crystal, symmetry, case, method, remark, result
wurtzite ZnO, -, "pair made of Ag at the Zn position and N at the O position (Ag(Zn)–N(O)), charge +1, spin 1/2, about Cs symmetry, nucleus: Zn with 3 O at 1.94 to 1.96 Å, 3.09 Å from the atom with the most spin, mean of 2 alike", PBEsol on HSE06 geometries, this charge is never the stable one; the ground state is unsure, CQ(⁶⁷Zn) 27.7 MHz; N↑ − N↓ in the atom's Voronoi cell -0.022 electrons
InGaZnO4, P2/m, "Au on Ga's site, Ga and Zn ordered in rows, charge -1, spin 1/2, about Cs symmetry, nucleus: Zn with 5 O at 1.99 to 2.12 Å, 3.13 Å from the atom with the most spin, mean of 2 alike", PBEsol on HSE06 geometries, -, CQ(⁶⁷Zn) -11.8 MHz; N↑ − N↓ in the atom's Voronoi cell 0.000 electrons
zinc-blende Si0.5Ge0.5, "F-43m, cubic", "Zn at the Si position (Zn(Si)), an ordered alloy, charge 0, spin 1, about C3v symmetry, nucleus: Zn with 4 Ge at 2.37 to 2.46 Å, part of the defect, 2.46 Å from the atom with the most spin", DD-PBE0 on HSE06 geometries, "probably depends on the cell's size; rough, as it's sensitive to the k-mesh", CQ(⁶⁷Zn) -17.7 MHz
wurtzite AlN, -, "pair made of Ca at the Al position and Zn at the Al position (Ca(Al)–Zn(Al)), charge +1, spin 3/2, about Cs symmetry, nucleus: Zn with 4 N at 1.97 to 2.07 Å, part of the defect, 3.96 Å from the atom with the most spin", HSE06, a state with opposed spins is lower; the ground state is unsure, CQ(⁶⁷Zn) 31.7 MHz; asymmetry parameter η 0.24; N↑ − N↓ in the atom's Voronoi cell 0.036 electrons; local s-channel spin population (PAW-sphere projection) -0.009 electrons; integrated p spin density inside the atomic PAW sphere 0.012 electrons; d contribution to the site's PAW-sphere spin magnetisation 0.038 electrons